First-principles data

r²SCAN+rVV10 predicts that SeIBr [Cm] has a nearest neighbours (Se–Br) of 2.35 Å, a nearest neighbours (Se–Se) of 2.35 Å, a nearest neighbours (Se–I) of 2.62 Å and a nearest neighbours (I–Br) of 2.94 Å. r²SCAN gives GdCu4Ag intermetallic [F-43m] a colour CIELAB (L*) of 80, a colour CIELAB (a*) of 2, a colour CIELAB (b*) of 3 and a colour CIELAB (C*) of 3. r²SCAN gives Li3Mg5GeSb3 [R3m] a mean Bader basin volume (Li) of 4.0 Å³, a mean Bader basin volume (Mg) of 7.8 Å³, a mean Bader basin volume (Ge) of 54.0 Å³ and a mean Bader basin volume (Sb) of 59.4 Å³. r²SCAN gives Ca3Ag8 intermetallic [Im-3m] a permittivity at 633 nm (ε1) of -13 and a permittivity at 633 nm (ε2) of 7.6. r²SCAN+rVV10 predicts that C22H24N4O4Zn [P-1] has a mean Bader basin volume (N) of 14.0 Å³, a mean Bader basin volume (H) of 6.6 Å³, a mean Bader basin volume (Zn) of 8.9 Å³, a mean Bader basin volume (C) of 9.8 Å³ and a mean Bader basin volume (O) of 15.1 Å³. r²SCAN+rVV10 predicts that the lithium barium gallium antimonide LiBaGaSb2 [I-4m2] has a distance to the next valence band of 0.26 eV. r²SCAN predicts that Ce2Pd4In5 [P21/m] has an electrons per atom (filled shells, Ce 5d) of 2.1, a band centre from the Fermi level (filled shells, Ce 5d) of -2.65 eV, an electrons per atom (filled shells, Ce 4f) of 1.2, a band centre from the Fermi level (filled shells, Ce 4f) of -0.45 eV, an electrons per atom (filled shells, Pd 4d) of 9.3 and a band centre from the Fermi level (filled shells, Pd 4d) of -3.39 eV. r²SCAN+U predicts that CaMn2AsO4 [C2] has a nearest neighbours (As–O) of 1.81 Å, a nearest neighbours (Mn–O) of 2.03 Å and a nearest neighbours (Ca–O) of 2.29 Å.